Crystal; Symmetry; System; Functional; Computed band gap [eV]
CoAsS4; C2/m; -; hybrid DFT (HSE06); 0.71
B3P2Sb; Imm2; under an applied pressure of 2 GPa; AM05; 0.54